Calculated properties

Within DD-PBE0 on HSE06 geometries, $\mathrm{Si_{C}}$-$\mathrm{Si_{C}}$ in 4H-SiC (4H polytype, charge +1, spin 1/2, on the hexagonal site of C and the hexagonal site of C, about Cs symmetry, nucleus: Si with 4 C at 1.85 to 1.90 Å, 3.72 Å from the atom with the most spin, mean of 2 alike) (remark: the isotropic part lacks core polarization) is found to have an isotropic part of the ²⁹Si hyperfine tensor of -5.22 MHz and an anisotropic ²⁹Si hyperfine constant b (A∥ = a + 2b) of -1.00 MHz.
Within r2SCAN on HSE06 geometries, a $\mathrm{Cr_{i}}$ center in zinc blende SiGe (an ordered alloy, charge +1, spin 5/2, about Td symmetry, nucleus: Si with 4 Ge at 2.39 to 2.47 Å and 1 Cr at 2.51 Å, 2.51 Å from the atom with the most spin, mean of 4 alike) (remark: the isotropic part lacks core polarization) is found to have an isotropic part of the ²⁹Si hyperfine tensor of 6.94 MHz and an anisotropic ²⁹Si hyperfine constant b (A∥ = a + 2b) of 0.59 MHz.
Within HSE06, $\mathrm{La_{Hf}}$-$\mathrm{H_{i}}$ in HfSiO$_4$ (space group #141) (charge +2, spin 1, about C1 symmetry, nucleus: Si with 4 O at 1.60 to 1.65 Å, 1.65 Å from the atom with the most spin) (remark: the defect's images may have set the spin's place; the isotropic part lacks core polarization) is found to have an isotropic part of the ²⁹Si hyperfine tensor of 12.3 MHz and an anisotropic ²⁹Si hyperfine constant b (A∥ = a + 2b) of -0.47 MHz.
Within PBEsol on HSE06 geometries, a $\mathrm{Bi_{Si}}$ center in β-Si$_3$N$_4$ (space group #176) (charge -2, spin 1/2, about Cs symmetry, nucleus: Si with 4 N at 1.67 to 1.78 Å, 3.46 Å from the atom with the most spin, mean of 2 alike) (remark: the isotropic part lacks core polarization) is found to have an isotropic part of the ²⁹Si hyperfine tensor of 0.65 MHz and an anisotropic ²⁹Si hyperfine constant b (A∥ = a + 2b) of -1.35 MHz.